DFT results

Hf₃Zr₃FeSe₂ (#157); DFT (PBEsol); electronic density of states near the Fermi level (within about 0.4 eV) 0.709 states/eV per atom